DFT results

| Formula | Symmetry | Case | Functional | Remark | Result |
|---|---|---|---|---|---|
| WTa3O8 | Pmmm | +0.8% uniaxial strain along [100] | GGA-PBE | - | mean density of states in a window of roughly ±0.4 eV centred on EF 0.450 states/eV per atom; total energy per atom referenced to zero strain 0.670 meV/atom; σ_uniaxial (tensile > 0) 2.256 GPa |
| In₄P₃As | Cm, #8 | +0.5% biaxial strain in the (001) plane | PBEsol+D3 | doubtful: the gap is so narrow that the bands may be inverted | CBM effective mass 0.03 m0 |